Calculated properties

## HfF₄(s) (C2/c), etch reaction HfF4(s) + 2 H2(g) → HfH2F2(g) + 2 HF(g)
rev-vdW-DF2//r2SCAN+rVV10 results
remark: only r2SCAN+rVV10 has a lab check's verdict
overall reaction energy per atom removed: 6.35 eV

## (011̄2) surface of α-AlF₃ at its pentacoordinate site, reaction Al* + 3 F* + 3 C2H6(g) → Al vacancy + Al(C2H5)3(g) + 3 HF(g) at a top Al atom (originally bonded to 5 F), in-plane supercell area: 1.92 nm2
rev-vdW-DF2//r2SCAN+rVV10 results
remark: r2SCAN+rVV10 missed its lab check on which materials etch
overall reaction energy per atom removed: 10.75 eV